DFT-r2SCAN run on tetragonal TiNbPdZn (P4mm, tetragonal) finished: unit cell dimension a = 2.824 Å, lattice constant c = 7.915 Å
SevenNet-0 (machine-learned potential) run on monoclinic Pb3SSeTe (C2/m, monoclinic), (100) surface plane, 19.5 Å film finished: γ_surf = 0.22 J m-2
DFT-HSE06 run on orthorhombic CaH2F4 (Fddd, orthorhombic), (010) surface plane, 12.6 Å film finished: γ_surf = 0.37 J m-2
r²SCAN-L run on rhombohedral SrCaNF (R3m, rhombohedral), (11-20) surface plane, 10.8 Å film finished: ionisation energy = 2.64 eV
WC run on monoclinic Cu (C2/m, monoclinic) finished: mean density of states in a window of roughly ±0.4 eV centred on E_F = 0.274 states/eV per atom
DFT-PBEsol run on trigonal RhCo2Ag (P3m1, trigonal), point defect Ni_Co (next to 9 Co and 3 Rh), 1 in 18 finished: mean density of states in a window of roughly ±0.4 eV centred on E_F = 0.945 states/eV per atom, spin polarization near the Fermi level = -29.10 %, total spin magnetic moment of the cell = 34.6 μB, highest spin magnetic moment among all atomic sites = 1.839 μB
DFT (LDA) run on tetragonal Ga8Sn (I4/mmm, tetragonal), (110) surface plane, 12.3 Å film finished: γ_surf = 0.73 J m-2
DFT-PBEsol run on hexagonal SrPdTe (P-6m2, hexagonal), neutral point defect v_Te (site 2 of 2), 36-atom cell, from the pure elements finished: energy of formation = 3.44 eV
Stillinger-Weber (force field) run on Cd3ZnTe2Se2 (C2) finished: v_t (polycrystal) = 2.111 km/s, Debye temperature derived from elastic moduli = 227.3 K
BEEF-vdW run on chalcopyrite ZnSiP2, point defect Hf_Zn, 1 in 8 (remark: doubtful) finished: total spin magnetic moment of the cell = 1.927 μB
DFT-HSE06 run on La4SbSe2S (Imma) finished: mean density of states in a window of roughly ±0.4 eV centred on E_F = 0.419 states/eV per atom
DFT-r2SCAN run on monoclinic Ga2NAs (Pm, monoclinic), neutral point defect v_Ga (site 3 of 6), 24-atom cell, from the pure elements finished: energy of formation = 2.04 eV
DFT-HSE06 run on θ-Al2O3 (C2/m), Pb substituting for Al (4-fold site), 1 in 16 (remark: doubtful: the cell isn't fully relaxed) finished: calculated largest spacing between adjacent energy levels near the Fermi level = 2.524 eV, calculated energy gap between occupied and unoccupied states = 1.242 eV, total spin magnetic moment of the cell = 1 μB, highest spin magnetic moment among all atomic sites = 0.186 μB [experiment: undoped Al2O3 (θ, C2/m): band gap 7.4 eV]
DFT-PBEsol run on trigonal ScIn2N3 (P-3m1, trigonal) finished: effective mass of electrons = 0.16 m0
DFT-HSE06 run on TiS3, neutral point defect S_Ti in a sheet, 32-atom cell finished: thickness d from the bottommost to the topmost atom = 5.797 Å, average outward displacement of the defect's nearest neighbors = 0.101 Å, displacement d_max of the most displaced host atom = 0.227 Å
HSE03 run on trigonal In8P3As5 (P3m1, trigonal), neutral point defect v_As (site 4 of 5), 48-atom cell finished: calculated energy gap between occupied and unoccupied states = 0.000 eV, highest spin magnetic moment among all atomic sites = 0.072 μB
TM run on Ti4N2PSb (P-6m2), neutral Sb vacancy, 32-atom cell finished: mean density of states in a window of roughly ±0.4 eV centred on E_F = 0.546 states/eV per atom
r²SCAN+SOC run on NbIr (Pmma), (100) surface, 13.7 Å film (remark: doubtful: it includes the strain energy of another functional's geometry) finished: γ_surf = 2.25 J m-2
r²SCAN+D3(BJ) run on InGa5Se2S4 (Cm), Br substituting for Se (site 2 of 2), 1 in 6 finished: unit cell dimension a = 15.96 Å, cell parameter along the b axis = 3.702 Å, lattice constant c = 11.59 Å, ⟨d⟩ from the doped site to its 3 NNs = 2.634 Å, ΔV/V (per-atom volumes) = 0.254 %
HSE03 run on rhombohedral Y3HfNi8 (R3m, rhombohedral) finished: mean density of states in a window of roughly ±0.4 eV centred on E_F = 0.488 states/eV per atom
r²SCAN+SOC run on rhombohedral Y2InP (R-3m, rhombohedral), (11-20) surface plane, 5.8 Å film finished: mean density of states in a window of roughly ±0.2 eV centred on E_F = 0.771 states/eV per atom
DFT-PBEsol run on Cs2AgGaCl6 (Fm-3m), (110) surface, 7.2 Å film finished: γ_surf = 0.18 J m-2
DFT-PBEsol run on tetragonal Co5Ni3 (I-4m2, tetragonal), point defect Zn_Co (next to 6 Co and 6 Ni), 1 in 20 finished: unit cell dimension a = 3.480 Å, lattice constant c = 13.82 Å, ⟨d⟩ from the doped site to its 12 NNs = 2.490 Å, ΔV/V (per-atom volumes) = 0.585 %
SCAN+rVV10 run on GaAlSb2 (C222), neutral Sb-on-Ga antisite (site 1 of 2), 24-atom cell, from the pure elements (remark: doubtful: it includes the strain energy of another functional's geometry) finished: energy of formation = 1.77 eV
BEEF-vdW run on Ag3Zn2F8 (C2/m) (remark: doubtful: it includes the strain energy of another functional's geometry) finished: heat of formation = -1.65 eV atom⁻¹
rev-vdW-DF2 run on Mn3Ir (Pm-3m), (111) surface, 8.2 Å film (remark: doubtful: the cells may be in different spin or electronic states, so their differences needn't come from the stated change) finished: highest spin magnetic moment among all atomic sites = 0.687 μB
rev-vdW-DF2 run on monoclinic SnPtSe4 (C2/m, monoclinic), freestanding sheet, 2 layers finished: ionisation energy = 5.55 eV
PET-OMat-S (machine-learned potential) run on tetragonal TaAu2Cu (P4/mmm, tetragonal) (remark: without LO-TO splitting) finished: ω_max(Γ) = 174 cm^-1
DFT-r2SCAN run on tetragonal NbMoN (P4/nmm, tetragonal), (100) surface plane, 10.8 Å film finished: mean density of states in a window of roughly ±0.2 eV centred on E_F = 0.481 states/eV per atom
DFT-HSE06 run on 4H-Ag (P63/mmc), Ca substituting for Ag (site 2 of 2), 1 in 36 (remark: doubtful) finished: mean density of states in a window of roughly ±0.4 eV centred on E_F = 0.224 states/eV per atom
DFT-r2SCAN run on tetragonal NaBe4As3 (P4/mmm, tetragonal), neutral point defect H_i, 64-atom cell finished: total spin magnetic moment of the cell = 1 μB
DFT-PBEsol run on Sr2AuAl (R3m) (remark: doubtful) finished: Fermi-surface average of v_F = 3.427 10⁵ m/s